Simulation summary

We ran RPBE//rev-vdW-DF2 on SiH3SiH2 on Mo(321) with 5.4 preadsorbed I atoms per nm² (surface cell area 1.11 nm²) (remark: the same calculation in rev-vdW-DF2 missed its lab check on clean surfaces; an adsorbate has partly split; an adsorbed state may be short-lived) and found that its formation energy (against SiH4(g) and H2(g)) is -0.26 eV and its change in adsorption energy from the clean surface (positive if weaker) is 2.23 eV.
We ran r²SCAN+rVV10//rev-vdW-DF2 on IrCl adsorbed on Si-terminated IrSi(011) (axes b < a < c) with 2.5 Cl per nm² adsorbed beforehand (surface cell area 1.57 nm²) (remark: the same calculation in rev-vdW-DF2 missed its lab check on clean surfaces) and found that its formation energy (against Ir(s), HCl(g) and H2(g)) is -0.17 eV and its change in adsorption energy from the clean surface (positive if weaker) is 0.08 eV.